compound, method, remark, reaction energy (each species adsorbed separately) [eV]
reaction CH3CH2C(O)CHCCCH* + O* → CH2CH2C(O)CHCCCH* + OH* on the Ir(100) surface, r2SCAN+rVV10//rev-vdW-DF2, not checked against measurements, -0.56